First-principles data

Crystal & Symmetry & Theory & Density of states within about 0.4 eV of the Fermi level [states/eV per atom] & Spin polarisation near the Fermi level [%] & Largest spin moment on one atom [μB] \\
\hline
Co2Ge & Pnma & LDA & 1.105 & -9.28 & 0.299 \\